- CdS (Pmmn): r2SCAN+rVV10 E_above_hull 101 meV per atom, cohesive energy (E_coh) 2.89 eV per atom, density 4.41 g/cm3 [expt.: CdS (P63mc): cohesive energy 2.85 eV per atom (Born-Haber cycle); CdS (hexagonal, P63mc): density 4.826 g/cm³ (single crystal, 298 K)]